Calculated properties

## rhombohedral Sn2CdCa4 (R-3m, No. 166), at a pressure of 6 GPa
GGA-PBEsol results
electronic DOS in a window of about ±0.2 eV centered on the Fermi energy: 0.289 states/eV per atom

## AlSbSiS (P3m1), on the lattice of AlAsSiS
LDA results
electronic DOS in a window of about ±0.2 eV centered on the Fermi energy: 0.170 states/eV per atom
average electron speed at the Fermi level: 5.639 10⁵ m/s

## tetragonal Pt2Cr2TiTa3 (I4mm, No. 107), with the lattice vectors of Ta3TiMo2Pt2
LDA results
electronic DOS in a window of about ±0.2 eV centered on the Fermi energy: 0.898 states/eV per atom

## tetragonal RuCoCaGe2 (I-4m2, No. 119)
r²SCAN results
electronic DOS in a window of about ±0.2 eV centered on the Fermi energy: 0.548 states/eV per atom

## tetragonal Ru3Nb (I4/mmm, No. 139), with the lattice vectors of NbAl3
LDA results
electronic DOS in a window of about ±0.2 eV centered on the Fermi energy: 1.266 states/eV per atom
average electron speed at the Fermi level: 3.779 10⁵ m/s

## orthorhombic Bi2SnBa (Cmcm, No. 63), +1% (100) biaxial strain
r²SCAN results
electronic DOS in a window of about ±0.2 eV centered on the Fermi energy: 0.434 states/eV per atom
energy difference ΔE with respect to the unstrained lattice: 0.651 meV atom⁻¹
average in-plane stress (tensile positive): 0.348 GPa

## orthorhombic NiPt4RuSi4 (Amm2, No. 38), with the lattice vectors of RuPt4NiGe4
GGA-PBEsol results
electronic DOS in a window of about ±0.2 eV centered on the Fermi energy: 0.498 states/eV per atom
Hill shear modulus: 54.75 GPa
E_VRH: 146.4 GPa
Poisson's ratio from the Hill-averaged bulk and shear moduli: 0.337
vL (polycrystal): 4.402 km/s
isotropic aggregate VS: 2.183 km/s

## InGaBi2 (Pmm2), on the lattice of InGaSb2
PBEsol+D3 results
electronic DOS in a window of about ±0.2 eV centered on the Fermi energy: 0.374 states/eV per atom
average electron speed at the Fermi level: 10.46 10⁵ m/s